Simulation summary

Crystal  Space group  Case  Method  Electron work function [eV]
Sc4FeTe(010) slab  C2/c, No. 15  12.1 Å thick  optB88-vdW  2.52